Computed values

CaIrO3, (001) film, about 10 Å thick, with S for the outermost O by r²SCAN → electronic DOS in a window of about ±0.2 eV centered on the Fermi energy 0.268 states/eV per atom, near-EF spin polarization -34.93 %, maximum site-projected spin moment 0.546 μ_B